Computed values

Compound & Symmetry & System & Functional & Remark & Result & experiment \\
\hline
Rb$_2$LiAlH$_6$ & #225 & - & TASK & - & strong optical absorption onset E$_{onset}$ at 10 μm⁻¹ 6.914 eV; R(589 nm) 6.468 %; real refractive index (589 nm) 1.682; extinction coefficient k at 589 nm 0.000; real refractive index (193 nm) 2.223; extinction coefficient k at 193 nm 0.011 & - \\
Li$_2$AgF$_3$ & #164 & at 3 GPa & hybrid DFT (HSE06) & - & strong optical absorption onset E$_{onset}$ at 10 μm⁻¹ 5.688 eV; R(589 nm) 4.993 %; real refractive index (589 nm) 1.575; extinction coefficient k at 589 nm 0.000; real refractive index (193 nm) 1.784; extinction coefficient k at 193 nm 0.425 & - \\
sodium hexafluoroscandate & #225 & - & hybrid DFT (HSE06) & - & strong optical absorption onset E$_{onset}$ at 10 μm⁻¹ 9.192 eV; R(589 nm) 2.013 %; real refractive index (589 nm) 1.331; extinction coefficient k at 589 nm 0.000; real refractive index (193 nm) 1.412; extinction coefficient k at 193 nm 0.000 & Na3ScF6 (β, P21/c): refractive index 1.368 (at 589 nm, in the basal plane) \\
thortveitite-type Sc2Ge2O7 & C2/m & - & mBJ & - & strong optical absorption onset E$_{onset}$ at 10 μm⁻¹ 6.263 eV; R(589 nm) 7.604 %; real refractive index (589 nm) 1.762; extinction coefficient k at 589 nm 0.000; real refractive index (193 nm) 2.422; extinction coefficient k at 193 nm 0.275 & refractive index 1.847 \\
AuCl3 & P21/c & +4.5% shear strain between [001] and [010] & rev-vdW-DF2 & - & strong optical absorption onset E$_{onset}$ at 10 μm⁻¹ 1.532 eV; R(589 nm) 28.50 %; real refractive index (589 nm) 2.245; extinction coefficient k at 589 nm 1.425; real refractive index (193 nm) 2.013; extinction coefficient k at 193 nm 0.275 & - \\
Rb2SnH5F & I4mm & +2.25% uniaxial strain along [100], other dimensions held & hybrid DFT (HSE06) & - & strong optical absorption onset E$_{onset}$ at 10 μm⁻¹ 5.554 eV; R(589 nm) 6.009 %; real refractive index (589 nm) 1.649; extinction coefficient k at 589 nm 0.000; real refractive index (193 nm) 2.113; extinction coefficient k at 193 nm 0.422 & - \\
perovskite SrBiO$_3$ & - & under biaxial strain of +1.5% in the (010) plane & mBJ & - & strong optical absorption onset E$_{onset}$ at 10 μm⁻¹ 1.545 eV; R(589 nm) 14.65 %; real refractive index (589 nm) 1.336; extinction coefficient k at 589 nm 0.897; real refractive index (193 nm) 2.166; extinction coefficient k at 193 nm 0.879 & - \\
normal spinel magnesium aluminate & - & - & DFT (PBEsol) & doubtful: the k-mesh, or the interpolation on it, may be too coarse & strong optical absorption onset E$_{onset}$ at 10 μm⁻¹ 5.770 eV & - \\
KNaLiAg3P2 & R3m & - & DFT (r2SCAN) & - & strong optical absorption onset E$_{onset}$ at 10 μm⁻¹ 1.529 eV; real refractive index (589 nm) 3.779; real refractive index (193 nm) 1.080; extinction coefficient k at 193 nm 1.333 & - \\
LaSc$_3$O$_6$ & #148 & - & DFT (PBEsol) & - & strong optical absorption onset E$_{onset}$ at 10 μm⁻¹ 4.304 eV; R(589 nm) 14.69 %; real refractive index (589 nm) 2.243; extinction coefficient k at 589 nm 0.000; real refractive index (193 nm) 2.373; extinction coefficient k at 193 nm 1.083 & - \\
ZrS$_2$O$_6$ & #164 & - & optPBE-vdW & - & strong optical absorption onset E$_{onset}$ at 10 μm⁻¹ 4.421 eV; R(589 nm) 11.13 %; real refractive index (589 nm) 2.002; extinction coefficient k at 589 nm 0.000; real refractive index (193 nm) 1.623; extinction coefficient k at 193 nm 1.230 & - \\
BeCd$_3$Se$_2$Te$_2$ & #25 & - & hybrid DFT (HSE06) & - & strong optical absorption onset E$_{onset}$ at 10 μm⁻¹ 2.850 eV; R(589 nm) 22.96 %; real refractive index (589 nm) 2.831; extinction coefficient k at 589 nm 0.149; real refractive index (193 nm) 1.875; extinction coefficient k at 193 nm 2.180 & - \\
chalcopyrite MgSiAs2 & I-42d & +1.5% shear strain between [100] and [001] & hybrid DFT (HSE06) & - & strong optical absorption onset E$_{onset}$ at 10 μm⁻¹ 3.008 eV; R(589 nm) 27.16 %; real refractive index (589 nm) 3.177; extinction coefficient k at 589 nm 0.001; real refractive index (193 nm) 1.843; extinction coefficient k at 193 nm 2.542 & - \\
SrCu2SiS4 & I-42m & - & hybrid DFT (HSE06) & - & strong optical absorption onset E$_{onset}$ at 10 μm⁻¹ 3.576 eV; R(589 nm) 19.23 %; real refractive index (589 nm) 2.562; extinction coefficient k at 589 nm 0.000; real refractive index (193 nm) 2.595; extinction coefficient k at 193 nm 1.015 & - \\
BaSr$_4$SnS$_6$ & #12 & - & DFT (PBEsol) & - & strong optical absorption onset E$_{onset}$ at 10 μm⁻¹ 2.921 eV; R(589 nm) 23.28 %; real refractive index (589 nm) 2.865; extinction coefficient k at 589 nm 0.013; real refractive index (193 nm) 1.886; extinction coefficient k at 193 nm 1.518 & - \\
InNbP$_2$O$_8$ & #12 & at 6 GPa & hybrid DFT (HSE06) & - & strong optical absorption onset E$_{onset}$ at 10 μm⁻¹ 2.309 eV; R(589 nm) 15.49 %; real refractive index (589 nm) 2.292; extinction coefficient k at 589 nm 0.102; real refractive index (193 nm) 1.873; extinction coefficient k at 193 nm 0.977 & - \\